Simulation summary

lanthanum zinc aluminum silicide La$_3$ZnAl$_3$Si$_2$ (space group P$\bar{6}$2m, no. 189), (10$\bar{1}$0)-oriented surface, 12.5 Å thick layer by SevenNet-l3i5 (machine-learned potential) => surface energy per unit area 0.86 J m⁻²
Ta-Pd compound TaPd$_2$ (space group Immm, no. 71), (010)-oriented surface, 7.7 Å thick layer by r²SCAN => surface energy per unit area 2.61 J m⁻²
copper iridium sulfide CuIrS$_2$ (space group C2/m, no. 12), (100)-oriented surface, 5.8 Å thick layer by HSE06 (remark: doubtful: the cells may differ in a second way, such as a distortion that only some of them made, so their differences needn't come from the stated change) => surface energy per unit area 0.76 J m⁻²
CsPbTlBr6 (space group P312), (11-20) surface, 7.5 Å film by r²SCAN => surface energy per unit area 0.06 J m⁻²
scandium aluminum oxide Sc$_6$Al$_2$O (space group Fm$\bar{3}$m, no. 225), (111)-oriented surface, 20.2 Å thick layer by optPBE-vdW (remark: doubtful: it includes the strain energy of another functional's geometry) => surface energy per unit area 1.41 J m⁻²
Sc-Ru-Al compound Sc$_5$RuAl$_4$ (space group P4/mmm, no. 123), (110)-oriented surface, 4.7 Å thick layer by optPBE-vdW (remark: doubtful: it includes the strain energy of another functional's geometry) => surface energy per unit area 1.47 J m⁻²
Ag$_2$ClBr (space group Fmm2, no. 42), (010)-oriented surface, 17.7 Å thick layer by WC (remark: doubtful: it includes the strain energy of another functional's geometry) => surface energy per unit area 0.11 J m⁻²
tin oxide SnO$_2$ (space group Pnma, no. 62), (001)-oriented surface, 16.9 Å thick layer by MACE-MPA-0 (machine-learned potential) => surface energy per unit area 0.70 J m⁻²
Ti4MnRh3 (space group P4/mmm), (110) surface, 8.4 Å film by HSE06 (remark: doubtful: it includes the strain energy of another functional's geometry) => surface energy per unit area 2.24 J m⁻²
Zn-Al compound Zn$_4$Al$_3$ (space group P6$_3$/m, no. 176), (0001)-oriented surface, 9.2 Å thick layer by r²SCAN => surface energy per unit area 0.57 J m⁻²
Cr-Ru compound CrRu$_2$ (space group C2/m, no. 12), (100)-oriented surface, 18.5 Å thick layer by LDA (remark: doubtful: it includes the strain energy of another functional's geometry) => surface energy per unit area 3.23 J m⁻²
Au-Ag-In compound Au$_3$Ag$_2$In (space group P$\bar{6}$m2, no. 187), (11$\bar{2}$0)-oriented surface, 4.4 Å thick layer by r²SCAN => surface energy per unit area 0.88 J m⁻²
La-Y-Al compound LaY$_4$Al$_2$ (space group R$\bar{3}$m, no. 166), (11$\bar{2}$0)-oriented surface, 8.0 Å thick layer by HSE12s (remark: doubtful: it includes the strain energy of another functional's geometry) => surface energy per unit area 1.06 J m⁻²
CsRbBr2F2 (space group I4mm), (100) surface, 10.4 Å film by LDA (remark: doubtful: it includes the strain energy of another functional's geometry) => surface energy per unit area 0.30 J m⁻²
Cs2AgCuO4 (space group Amm2), (010) surface, 7.8 Å film by SevenNet-0 (machine-learned potential) => surface energy per unit area 0.18 J m⁻²
Ag-Cu compound Ag$_5$Cu$_2$ (space group C2/m, no. 12), (100)-oriented surface, 14.2 Å thick layer by LDA (remark: doubtful: it includes the strain energy of another functional's geometry) => surface energy per unit area 1.71 J m⁻²
zinc tungsten oxide Zn$_2$WO$_4$ (space group C2/c, no. 15), (001)-oriented surface, 6.5 Å thick layer by SOGGA (remark: doubtful: it includes the strain energy of another functional's geometry) => surface energy per unit area 0.83 J m⁻²
FrAuI$_2$Cl (space group I4/mmm, no. 139), (100)-oriented surface, 8.1 Å thick layer by PBEsol => surface energy per unit area 0.13 J m⁻²
sodium palladium hydride Na$_2$PdH$_4$ (space group I4/mmm, no. 139), (101)-oriented surface, 12.3 Å thick layer by PBEsol => surface energy per unit area 0.20 J m⁻²
NaSnF$_2$Cl (space group P2$_1$/m, no. 11), (110)-oriented surface, 10.0 Å thick layer by HISS (remark: doubtful: it includes the strain energy of another functional's geometry) => surface energy per unit area 0.20 J m⁻²
Ti2In5 (space group P4/mbm), (100) surface, 14.9 Å film by HSE06 (remark: doubtful: it includes the strain energy of another functional's geometry) => surface energy per unit area 1.24 J m⁻²
MnAuCuAl (space group F-43m), (110) surface, 8.6 Å film by LDA (remark: doubtful: it includes the strain energy of another functional's geometry) => surface energy per unit area 1.87 J m⁻²
barium palladium phosphide BaPdP (space group P6$_3$/mmc, no. 194), (11$\bar{2}$0)-oriented surface, 10.4 Å thick layer by MACE-MPA-0 (machine-learned potential) => surface energy per unit area 0.80 J m⁻²
ScGeTaO$_6$ (space group P4$_2$nm, no. 102), (100)-oriented surface, 7.0 Å thick layer by PBEsol => surface energy per unit area 1.12 J m⁻²